First-principles data

tetragonal Ti2Te in #139; DFT (LDA); density of states N(E) averaged over approximately E_F ± 0.4 eV: 0.925 states/eV per atom